LAK on r2SCAN geometries predicts that an O atom (bonded to 3 Ga; 3.25 Å from the defect) at interstitial H (charge -1; as H on metal; nearest metals Ga at 1.6 Å, Zn at 1.8 Å, Ga at 3.0 Å, Ga at 3.3 Å and Zn at 3.4 Å) in amorphous In-Ga-Zn-O (In:Ga:Zn = 1:3:2) (remark: such values missed their lab check; a learned potential made the glass; usually not the lowest form at this charge) has an electric quadrupole coupling constant C_Q of the O-17 nucleus of 3.76 MHz.
LAK on r2SCAN geometries gives an O atom (bonded to 1 In and 3 Zn; 2.84 Å from the defect) at an O vacancy (charge +2; the missing O was bonded to 2 In and 2 Zn; nearest metals Zn at 2.4 Å, In at 2.4 Å, In at 2.4 Å, Zn at 2.9 Å and Zn at 3.4 Å) in amorphous In-Ga-Zn-O (In:Ga:Zn = 1:1:4) (remark: such values missed their lab check; a learned potential made the glass; the sign means little, as η is near 1) an electric quadrupole coupling constant C_Q of the O-17 nucleus of 3.13 MHz.
LAK on r2SCAN geometries predicts that an O atom (bonded to 2 In, 1 Ga and 1 Zn; to 2 In and 1 Ga without the defect; 2.52 Å from the defect) at interstitial H (charge -1; as a hydroxyl; nearest metals Zn at 2.5 Å, Ga at 2.7 Å, Ga at 2.8 Å, Zn at 2.8 Å and In at 2.9 Å) in a-InGaZnO4 model prepared by cooling at 3 K/ps (remark: such values missed their lab check; a learned potential made the glass; metals trap two of the electrons, and in HSE06 such forms are almost never as stable as charge +1) has an electric quadrupole coupling constant C_Q of the O-17 nucleus of 2.46 MHz.
HSE06 on r2SCAN geometries gives an O atom (neighbours Ga at 1.80 Å (which has 4 O), Ga at 1.80 Å (4 O); 2.68 Å from the defect) at an O vacancy holding one H (charge -1; as H on metal; the missing O was bonded to 3 Ga; nearest metals Ga at 1.6 Å, In at 1.8 Å, Ga at 2.1 Å, Ga at 3.1 Å and Ga at 3.4 Å) in amorphous indium-gallium oxide (1:5 In:Ga) (remark: such values missed their lab check; a learned potential made the glass; metals trap two of the electrons, and in HSE06 such forms are almost never as stable as charge +1) an electric quadrupole coupling constant C_Q of the O-17 nucleus of 5.44 MHz and a quadrupolar asymmetry of 0.87.
r2SCAN with semicore states predicts that an O atom (bonded to 2 In and 1 Ga at 1.82 to 2.15 Å) in amorphous In-Ga-Zn-O (In:Ga:Zn = 2:1:3) (defect-free, melt-quenched sample 1) (remark: such values missed their lab check; a learned potential made the glass) has an electric quadrupole coupling constant C_Q of the O-17 nucleus of 5.56 MHz.
HSE06 on r2SCAN geometries predicts that an O atom (bonded to 2 In and 2 Zn; 3.92 Å from the defect) at interstitial H (charge +1; as a hydroxyl; nearest metals Zn at 2.2 Å, Zn at 2.5 Å, In at 2.6 Å, In at 2.7 Å and Ga at 2.9 Å) in amorphous In-Ga-Zn-O (In:Ga:Zn = 5:1:6) (remark: such values missed their lab check; a learned potential made the glass) has an electric quadrupole coupling constant C_Q of the O-17 nucleus of -2.19 MHz.
LAK on r2SCAN geometries gives an O atom (bonded to 2 In, 1 Ga and 1 Zn; 3.37 Å from the defect) at an O vacancy (charge 0; the missing O was bonded to 4 In; nearest metals In at 1.9 Å, In at 2.2 Å, In at 2.6 Å, In at 2.7 Å and Zn at 3.2 Å) in amorphous In-Ga-Zn oxide (In:Ga:Zn = 2:1:1) (remark: such values missed their lab check; a learned potential made the glass) an electric quadrupole coupling constant C_Q of the O-17 nucleus of 2.59 MHz.
LAK on r2SCAN geometries gives an O atom (bonded to 1 In and 3 Zn at 1.96 to 2.13 Å) (the lower in coupling of 2 such) in amorphous indium-zinc oxide (1:3 In:Zn) (defect-free, melt-quenched sample 4) (remark: such values missed their lab check; a learned potential made the glass) an electric quadrupole coupling constant C_Q of the O-17 nucleus of -3.49 MHz.
DFT (r2SCAN) predicts that an O atom (bonded to 3 In at 2.05 to 2.21 Å) in amorphous In-Ga-Zn-O (In:Ga:Zn = 2:3:1) (defect-free, melt-quenched sample 1) (remark: such values missed their lab check; a learned potential made the glass) has an electric quadrupole coupling constant C_Q of the O-17 nucleus of 5.44 MHz and a quadrupolar asymmetry of 0.70.
HSE06 on r2SCAN geometries gives an O atom (bonded to 4 In; 2.79 Å from the defect) at an O vacancy holding one H (charge -1; as H on metal; the missing O was bonded to 2 In and 2 Ga; nearest metals Ga at 2.0 Å, In at 2.2 Å, In at 2.4 Å, Ga at 2.5 Å and Ga at 3.3 Å) in amorphous indium-gallium oxide (3:1 In:Ga) (remark: such values missed their lab check; a learned potential made the glass; it may ionize in a larger cell; metals trap two of the electrons, and in HSE06 such forms are almost never as stable as charge +1; includes a lasting rearrangement of the glass) an electric quadrupole coupling constant C_Q of the O-17 nucleus of 0.96 MHz.
LAK on r2SCAN geometries predicts that an O atom (bonded to 3 In and 1 Zn; 3.22 Å from the defect) at an O vacancy (charge +2; the missing O was bonded to 2 In and 1 Zn; nearest metals In at 2.1 Å, Zn at 2.2 Å, In at 2.6 Å, In at 3.3 Å and In at 3.4 Å) in amorphous In-Ga-Zn-O (In:Ga:Zn = 10:1:1) (remark: such values missed their lab check; a learned potential made the glass) has an electric quadrupole coupling constant C_Q of the O-17 nucleus of 2.40 MHz.
LAK on r2SCAN geometries predicts that an O atom (bonded to 3 In; to 4 In without the defect; 3.96 Å from the defect) at an O vacancy (charge +2; the missing O was bonded to 2 In and 1 Ga; nearest metals In at 2.1 Å, Ga at 2.5 Å, In at 2.6 Å, In at 3.2 Å and In at 3.3 Å) in amorphous In-Ga oxide (In:Ga = 1:1) (remark: such values missed their lab check; a learned potential made the glass; includes a lasting rearrangement of the glass; the sign means little, as η is near 1) has an electric quadrupole coupling constant C_Q of the O-17 nucleus of 2.82 MHz.
HSE06 on r2SCAN geometries gives an O atom (bonded to 3 In at 2.07 to 2.16 Å) in amorphous In-Ga-Zn-O (In:Ga:Zn = 4:1:1) (defect-free, melt-quenched sample 1) (remark: such values missed their lab check; a learned potential made the glass) an electric quadrupole coupling constant C_Q of the O-17 nucleus of 2.66 MHz.
HSE06 on r2SCAN geometries gives an O atom (bonded to 3 In and 1 Zn; 3.26 Å from the defect) at an O vacancy holding two H (charge +2; as one H on metal and a hydroxyl; the missing O was bonded to 3 In and 1 Zn; nearest metals In at 2.1 Å, In at 2.1 Å, In at 2.6 Å, Zn at 2.7 Å and In at 3.6 Å) in amorphous In-Ga-Zn-O (In:Ga:Zn = 5:1:3) (remark: such values missed their lab check; a learned potential made the glass; includes a lasting rearrangement of the glass) an electric quadrupole coupling constant C_Q of the O-17 nucleus of -2.26 MHz.
LAK on r2SCAN geometries gives an O atom (bonded to 1 In and 3 Zn at 1.91 to 2.25 Å) in amorphous In-Ga-Zn-O (In:Ga:Zn = 1:1:2) (defect-free, melt-quenched sample 6) (remark: such values missed their lab check; a learned potential made the glass) an electric quadrupole coupling constant C_Q of the O-17 nucleus of 2.72 MHz.
DFT (r2SCAN) predicts that an O atom (neighbours Ga at 1.82 Å (which has 4 O), Zn at 1.93 Å (4 O), Zn at 1.97 Å (4 O); 3.84 Å from the defect) at an O vacancy holding one H (charge -1; as H on metal; the missing O was bonded to 2 In and 1 Ga; nearest metals Ga at 1.8 Å, In at 2.2 Å, In at 2.4 Å, Ga at 3.4 Å and Zn at 3.5 Å) in amorphous In-Ga-Zn-O (In:Ga:Zn = 3:1:2) (remark: such values missed their lab check; a learned potential made the glass; it may ionize in a larger cell; metals trap two of the electrons, and in HSE06 such forms are almost never as stable as charge +1) has an electric quadrupole coupling constant C_Q of the O-17 nucleus of 4.73 MHz and a quadrupolar asymmetry of 0.62.
HSE06 on r2SCAN geometries predicts that an O atom (bonded to 2 In, 1 Ga and 1 Zn at 1.98 to 2.21 Å) in amorphous In-Ga-Zn-O (In:Ga:Zn = 4:2:3) (defect-free, melt-quenched sample 4) (remark: such values missed their lab check; a learned potential made the glass) has an electric quadrupole coupling constant C_Q of the O-17 nucleus of 1.85 MHz.
HSE06 on r2SCAN geometries predicts that an O atom (bonded to 3 In and 1 Ga at 1.88 to 2.48 Å) in amorphous In-Ga-Zn oxide (In:Ga:Zn = 2:2:1) (defect-free, quenched sample 3) (remark: such values missed their lab check; a learned potential made the glass) has an electric quadrupole coupling constant C_Q of the O-17 nucleus of 3.30 MHz.
LAK on r2SCAN geometries predicts that an O atom (bonded to 3 Ga; 2.77 Å from the defect) at an O vacancy holding two H (charge +2; as one H on metal and a hydroxyl; the missing O was bonded to 3 Ga; nearest metals Ga at 1.8 Å, Ga at 1.8 Å, Ga at 2.6 Å, Ga at 3.1 Å and Ga at 3.5 Å) in Ga2O3 (amorphous) (remark: such values missed their lab check; a learned potential made the glass) has an electric quadrupole coupling constant C_Q of the O-17 nucleus of 6.06 MHz.
DFT (r2SCAN) predicts that an O atom (bonded to 2 In and 1 Zn; 3.65 Å from the defect) at interstitial H (charge -1; as a hydroxyl; nearest metals In at 2.6 Å, Zn at 2.6 Å, In at 2.6 Å, Zn at 2.7 Å and In at 2.9 Å) in amorphous indium-zinc oxide (1:1 In:Zn) (remark: such values missed their lab check; a learned potential made the glass; it may ionize in a larger cell; metals trap two of the electrons, and in HSE06 such forms are almost never as stable as charge +1; the sign means little, as η is near 1) has an electric quadrupole coupling constant C_Q of the O-17 nucleus of -5.96 MHz and a quadrupolar asymmetry of 0.95.
HSE06 on r2SCAN geometries gives an O atom (bonded to 1 In, 1 Ga and 1 Zn; 3.25 Å from the defect) at an O vacancy holding one H (charge +1; as H on metal; the missing O was bonded to 1 In, 1 Ga and 1 Zn; nearest metals Ga at 2.0 Å, Zn at 2.3 Å, In at 2.7 Å, Zn at 3.3 Å and Zn at 3.5 Å) in amorphous In-Ga-Zn-O (In:Ga:Zn = 1:3:6) (remark: such values missed their lab check; a learned potential made the glass; includes a lasting rearrangement of the glass) an electric quadrupole coupling constant C_Q of the O-17 nucleus of 4.47 MHz.
DFT (r2SCAN) gives an O atom (bonded to 3 In; 3.65 Å from the defect) at interstitial H (charge -1; as H on metal; nearest metals In at 1.9 Å, In at 2.0 Å, In at 2.7 Å, In at 2.9 Å and In at 3.4 Å) in amorphous indium-zinc oxide (5:1 In:Zn) (remark: such values missed their lab check; a learned potential made the glass; usually not the lowest form at this charge; includes a lasting rearrangement of the glass) an electric quadrupole coupling constant C_Q of the O-17 nucleus of 3.75 MHz and a quadrupolar asymmetry of 0.86.